ferroelectric orthorhombic hafnium oxide, Vac_O–Ti_Hf center, charge -2, spin 1, on the O site with 4 Hf at a mean 2.18 Å, about C1 symmetry, nucleus: O with 2 Hf at 2.04 Å and 1 Ti at 2.19 Å, 2.19 Å from the atom with the most spin by r²SCAN on HSE06 geometries (remark: the electron may be partly the host's own) => spin-up minus spin-down electron count in the atom's Voronoi cell 0.025 electrons
gaseous SiF2(OSiMe3), name: difluoro(trimethylsiloxo)silicon by G0W0@ωB97X-D3(BJ)//ωB97X-D3(BJ) (remark: not checked against measurements) => binding energy of occupied level 19 counted down from the HOMO, degenerate levels counted once 19.7 eV, binding energy of occupied level 20 counted down from the HOMO, degenerate levels counted once 22.4 eV, binding energy of occupied level 21 counted down from the HOMO, degenerate levels counted once 23.4 eV, binding energy of occupied level 22 counted down from the HOMO, degenerate levels counted once 31.1 eV, binding energy of occupied level 23 counted down from the HOMO, degenerate levels counted once 37.2 eV, binding energy of occupied level 24 counted down from the HOMO, degenerate levels counted once 37.7 eV
thermal ALD of TiSi2 on Si-terminated C54-TiSi2(111) from Ti(N(CH3)2)4, then SiH2Cl2, doses: 10 Pa for 2 s then 100 Pa for 10 s, with 5 s purges by a mean-field microkinetic model on rev-vdW-DF2 (worse than guessing on published processes) (remark: this model missed its lab check; growth from the precursor alone may be false; the model has no sink for the precursor's carbon, so any that stays limits growth; some by-products' volatility is assumed; saturation is unsure, as dense layers rebuild the surface; no growth of TiSi2, with solid SiC favoured; that may be false, as this functional puts deposition too far uphill; not yet steady) => net Si GPC at 100 °C 0.00 atoms/nm², net Ti GPC at 100 °C 0.00 atoms/nm²
(110) surface of α-PdCl₂, reaction Pd* + 2 Cl* + H(Me2amd)(g) → Pd vacancy + PdCl(Me2amd)(g) + HCl(g) (Me2amd = N,N'-dimethylacetamidinate) at a top Pd atom (originally bonded to 4 Cl), 1.55 nm^2 surface supercell by RPBE//r²SCAN+rVV10 (remark: r2SCAN+rVV10 missed its lab check on which materials etch) => ΔE_rxn per atom removed (overall reaction) 1.93 eV
hexagonal lanthanum oxide (space group P3̄m1), Oᵢ–Y_La center, charge -2, at a 4-fold site of O, C1 symmetry, local vibrational mode: the only one, mostly of atoms other than the defect's O by RPBE at r²SCAN's lattice (remark: its lab check passed, but had no case like this; the structure may be metastable in r2SCAN) => wave number within the harmonic approximation 578 cm^-1
amorphous ternary oxide containing indium and zinc in a mole ratio of 1 to 3, Zn atom (bonded to 3 O; to 4 O without the defect; 3.00 Å from the defect) at an O vacancy holding two H (charge +2; as one H on metal and a hydroxyl; the missing O was bonded to 1 In and 3 Zn; nearest metals In at 1.9 Å, Zn at 2.2 Å, Zn at 2.2 Å, Zn at 2.3 Å and In at 3.3 Å) by r²SCAN (remark: such values missed their lab check; a learned potential made the glass) => electric quadrupole interaction constant C_Q(⁶⁷Zn) 42.2 MHz, EFG asymmetry parameter η 0.64
amorphous InGaZnO_x (In/Ga/Zn molar ratio 5/1/6), O atom (bonded to 1 In and 3 Zn; 3.33 Å from the defect) at an O vacancy with one H 3.3 Å away (charge -1; as H on metal; the missing O was bonded to 2 In and 2 Zn; the metals nearest to the vacant site are In at 1.6 Å, Zn at 1.8 Å, Zn at 2.0 Å, Zn at 2.3 Å and Zn at 3.6 Å) by HSE06 on r²SCAN geometries (remark: such values missed their lab check; a learned potential made the glass; it may ionize in a larger cell; metals trap two of the electrons, and in HSE06 such forms are almost never as stable as charge +1) => ¹⁷O C_Q -2.73 MHz
the gas-phase dissociative electron attachment e⁻ + LaCl2(NHtBu) → LaCl(NHtBu)⁻ (rearranged) + Cl by r²SCAN-D4//ωB97X-D3(BJ) (remark: not checked against measurements) => thermodynamic threshold energy at 0 K 4.45 eV
w-aluminum nitride, Hᵢ–Zr_Al center, charge -1, Cs symmetry, local vibrational mode: the highest of 3, mainly a stretch of Zr-H by r²SCAN => kinetic energy distribution (KED) fraction for the H atom in the defect 0.99, vibration angle of the defect's H atom with respect to the c-axis 78 °
amorphous Ga-Zn oxide (Ga:Zn = 1:1), Ga atom (bonded to 4 O; 3.75 Å from the defect) at an O vacancy holding one H (charge -1; as H on metal; the missing O was bonded to 2 Ga and 1 Zn; nearest metals Ga at 1.8 Å, Ga at 1.8 Å, Zn at 2.4 Å, Zn at 3.0 Å and Zn at 3.3 Å) by HSE06 on r²SCAN geometries (remark: such values missed their lab check; a learned potential made the glass; metals trap two of the electrons; the sign means little, as η is near 1) => gallium-71 quadrupolar coupling C_Q -15.2 MHz
Ge(100)-(2×1):H with H–Ge–Ge–H dimers, Al atom (in C2H6Al; bonded to 2 C, and to Ge of the surface) of the adsorbed product of the step Ge-H* + AlMe3 → Ge-AlMe2* + CH4, at a coverage of 0.78/nm² by HSE06 ΔSCF on r²SCAN+rVV10 geometries (remark: its lab check passed, but had no case like this; its calibration, in a metal, may not carry over; the product may have lower forms) => E_B(Al 2p3/2) (adsorbate-free surface E_vac = 0, calibrated to one experimental line) 78.02 eV
amorphous Ga-Zn oxide (Ga:Zn = 1:5), O atom (neighbours Ga at 1.89 Å (which has 4 O), Zn at 1.92 Å (3 O), Zn at 2.06 Å (4 O), Zn at 2.29 Å (4 O); 2.72 Å from the defect) at an O vacancy (charge +2; the missing O was bonded to 1 Ga and 3 Zn; nearest metals Zn at 2.0 Å, Zn at 2.4 Å, Zn at 2.6 Å, Ga at 2.6 Å and Zn at 3.0 Å) by LAK on r²SCAN geometries (remark: such values missed their lab check; a learned potential made the glass) => ¹⁷O C_Q 2.91 MHz, EFG asymmetry parameter η 0.65
a-SnO₂, reaction Sn-O + NH3 → Sn-NH2 + H-O of one molecule with one Sn-O bond, single reaction site picked for a low TS: breaking bond 2.05 Å, first shell of attacked Sn 5 O, first shell of leaving O 3 Sn, angles to the bond at leaving atom 106° and 126° by r²SCAN on r²SCAN+rVV10 geometries (remark: the same calculation in r2SCAN+rVV10 missed its lab check on reaction energies; a learned potential made the glass; other bonds change too; the search is unsure in glasses with a metal; the attacked bond doesn't fully break) => product-state energy with the free molecule plus empty glass as the zero of energy (negative = more stable) 0.17 eV
gaseous TeI4, name: tellurium tetraiodide by binary-encounter-Bethe (BEB) theory on G0W0 levels//ωB97X-D3(BJ) (remark: not checked against measurements) => electron energy E_max at peak ionization cross section 51 eV
amorphous ternary oxide containing indium and gallium in a mole ratio of 1 to 5, O atom (neighbours Ga at 1.90 Å (which has 4 O), Ga at 1.98 Å (4 O), Ga at 2.01 Å (4 O); 1.87 Å from the defect) at an O vacancy (charge +2; the missing O was bonded to 3 Ga; nearest metals Ga at 1.8 Å, Ga at 1.9 Å, Ga at 3.3 Å, Ga at 3.5 Å and Ga at 3.6 Å), broadening width 1 eV, energies corrected to reproduce the experimental peak in ZnO by r²SCAN with half a core hole (remark: not checked against measurements; a learned potential made the glass; includes a lasting rearrangement of the glass) => oxygen K-edge photoabsorption cross section at peak 1 of 4 1.92 Mb, X-ray absorption cross-section σ at the 2nd of 4 O K-edge peaks 0.68 Mb, O K-edge XANES intensity at the top of peak 3 of 4 (as a cross section) 0.66 Mb, O K-edge absorption cross section at the 4th of 4 peaks 0.72 Mb
stepped 4H-SiC(0001) surface with bilayer steps, H-terminated except at the reaction site, reaction SiH3* + H* → SiH2* + H2(g) (elimination from an adsorbed fragment; the group's H leaves with the other site's H) at an atom of a step's edge and a top atom bonded to it (C-SiH3 and Si-H), periodic surface cell, 2.62 nm² by ωB97M-V//r²SCAN+rVV10 with a CCSD(T) cluster correction (remark: not checked against measurements) => reaction barrier referenced to the starting point of the path 3.48 eV, reverse barrier from the adsorbed products 1.49 eV
amorphous ternary oxide containing gallium and zinc in a mole ratio of 2 to 1, O atom (bonded to 3 Ga; 3.97 Å from the defect) at an O vacancy holding one H (charge +1; as H on metal; the missing O was bonded to 2 Ga and 1 Zn; nearest metals Ga at 1.9 Å, Zn at 2.0 Å, Ga at 2.5 Å, Ga at 2.5 Å and Zn at 3.5 Å) by r²SCAN (remark: not checked against measurements; a learned potential made the glass; includes a lasting rearrangement of the glass; without the cell's charged background, about 0.2 eV higher per unit of positive charge; with the core hole its sign may differ) => initial-state O 1s core-level binding energy shift relative to the O average in the defect-free film 0.17 eV, O 1s binding energy shift in the initial-state approximation, relative to the same atom without the defect 0.26 eV
perovskite BaTiO₃ with 1 Zn substituting for Ti and 1 O vacancy per 8 formula units, lowest-energy config. found, stress = 0, SG Cm by DD-PBE0 on r²SCAN+rVV10 geometries (remark: not checked against measurements) => calculated band gap E_g 3.46 eV
amorphous ternary oxide containing indium and zinc in a mole ratio of 5 to 1, In atom (bonded to 6 O; to 5 O without the defect; 3.21 Å from the defect) at an O vacancy (charge +2; the missing O was bonded to 2 In and 1 Zn; nearest metals Zn at 2.3 Å, In at 2.5 Å, In at 2.9 Å, Zn at 3.2 Å and In at 3.2 Å) by LAK on r²SCAN geometries (remark: such values missed their lab check, which had only other elements; a learned potential made the glass) => quadrupole coupling constant C_Q of ¹¹⁵In 286 MHz
Si (silicon) (space group Fd3̄m), S interstitial at the 90° Shockley partial dislocation, Burgers vector 1/6⟨112⟩, line along ⟨110⟩, glide plane (111), core structure: glide set, with the single-period reconstruction, one defect per 15.4 Å of line by r²SCAN (remark: this method missed its lab check) => segregation energy to the dislocation with E_F at VBM + 0.08 eV, sign chosen so that positive means attraction 1.67 eV, segregation energy to the dislocation with E_F at VBM + 0.59 eV, sign chosen so that positive means attraction 1.67 eV
V_O with added S near the a-SiO₂/a-InGaZnO₄ interface, within non-crystalline SiO₂, 0.3 Å from interface no. 1 by HSE06 (remark: one site in one model; one charge is only metastable; the passivant doesn't stay bonded at the defect; includes a wider rearrangement of the stack; an unsure charge correction; its depth differs with its charge; this method missed its lab check) => ε(+6/+5) − E_VBM, a-InGaZnO₄ -0.20 eV
amorphous ternary oxide containing indium and gallium in a mole ratio of 2 to 1, H atom (of a hydroxyl; nearest O at 0.971 and 2.20 Å; its O has In at 2.23 Å (which has 6 O), In at 2.26 Å (5 O)) at interstitial H (charge +1; as a hydroxyl; nearest metals In at 2.6 Å, In at 2.6 Å, In at 2.8 Å, Ga at 2.8 Å and Ga at 3.0 Å) by r²SCAN (remark: such values missed their lab check, which had only other elements; a learned potential made the glass) => nuclear quadrupole coupling constant C_Q of ²H 0.285 MHz, EFG asymmetry parameter η 0.08
a shorted capacitor of polar (Pca21) Hf0.5Zr0.5O2 (001) between W(110) electrodes, 8 cation planes thick, ordered alloy, bcc W strained to fit the film, single domain, polarization counted from cubic fluorite, with Ga in place of all the outermost cations and 1/2 O removed for each outermost cation at its top interface, polarized toward the top interface by LDA on r²SCAN+rVV10 geometries (remark: not checked against measurements; an interface reacted) => E_z in the film (+z along the out-of-plane polarization) 1.8 MV/cm
Li/Nb co-doped zinc-blende GaN (4.17% Li and 4.17% Nb, as fractions of cation sites), zero stress, one Ga₄₄Li₂Nb₂N₄₈ special quasirandom structure (SQS) by r²SCAN+rVV10 => volume per cation 22.89 Å3
Ni_Ti defect 5.1 Å beneath the Si/Ti-terminated (210) surface of TiSi, lattice constants b < c < a by rev-vdW-DF2 => Ni z-coordinate relative to the top atoms of the clean slab (positive towards vacuum) -5.13 Å, Ni displacement from the ideal lattice site 0.03 Å, d_min(Ni–Si) 2.46 Å, Bader charge of the nickel atom -0.16 e, Δr_max (host atoms) 0.12 Å
Ni(C₂H₅)Cl(a) → Ni(C₂H₄)Cl(a) + H(a) on the Al-terminated (101̄1) face of Ni₂Al₃ by harmonic transition-state theory on RPBE//rev-vdW-DF2 (remark: the barrier may be too low, as DFT didn't follow the whole path) => log10(k_f/s⁻¹) at 200 °C 9.1, log10(k_f/s⁻¹) at 300 °C 9.7, log10(k_f/s⁻¹) at 400 °C 10.2
monoclinic zirconia, Sc_Zr–N_O center, charge -1, spin 1/2, on the O site with 4 Zr at a mean 2.21 Å, about C1 symmetry, nucleus: Zr with 6 O at 2.09 to 2.25 Å and 1 N at 2.21 Å, 2.21 Å from the atom with the most spin by DD-PBE0 on HSE06 geometries (remark: this charge is never the stable one; the isotropic part lacks core polarization) => axial hyperfine parameter b of ⁹¹Zr (defined by A∥ = a + 2b) 0.67 MHz
reaction Ir(cod)(Cp)* + O* → Ir(cod)* + cyclo[CH(O)CHCHCHCH]* on Ir(211), cod: 1,5-cyclooctadiene by r²SCAN+rVV10//rev-vdW-DF2 (remark: this method puts whole depositions too far uphill; an adsorbate's ring lies on the surface, and has nearly left its metal) => reaction energy relative to isolated adsorbed species, without coadsorbate interactions -1.14 eV
gaseous NbCl5(thf), name: pentachloro(tetrahydrofuran)niobium by ωB97X-D3(BJ) => zero-point energy correction 3.471 eV
AlTi₂C (space group P6₃/mmc), He bound to the Al vacancy, He coordinated by 3 Ti by r²SCAN => net Bader charge of helium -0.10 e, volume of the He atom's Bader basin 6.8 Å3
gaseous Rh(thd), name: (2,2,6,6-tetramethyl-3,5-heptanedionato)rhodium by G0W0@ωB97X-D3(BJ)//ωB97X-D3(BJ) (remark: not checked against measurements; a ground state's spin is unsure; spin-contaminated) => binding energy of occupied level 25 counted down from the HOMO, degenerate levels counted once 20.7 eV, binding energy of occupied level 26 counted down from the HOMO, degenerate levels counted once 22.2 eV, binding energy of occupied level 27 counted down from the HOMO, degenerate levels counted once 23.4 eV, binding energy of occupied level 28 counted down from the HOMO, degenerate levels counted once 25.6 eV, binding energy of occupied level 29 counted down from the HOMO, degenerate levels counted once 31.2 eV
amorphous ternary oxide containing indium and gallium in a mole ratio of 1 to 2, O atom (neighbours Ga at 1.88 Å (which has 4 O), Ga at 1.92 Å (3 O), Ga at 2.01 Å (5 O); 2.69 Å from the defect) at an O vacancy holding one H (charge -1; as H on metal; the missing O was bonded to 2 In and 1 Ga; nearest metals In at 1.9 Å, In at 1.9 Å, Ga at 1.9 Å, In at 3.3 Å and Ga at 3.5 Å) by HSE06 on r²SCAN geometries (remark: such values missed their lab check; a learned potential made the glass; metals trap two of the electrons, and in HSE06 such forms are almost never as stable as charge +1) => ¹⁷O C_Q 2.98 MHz, EFG asymmetry parameter η 0.23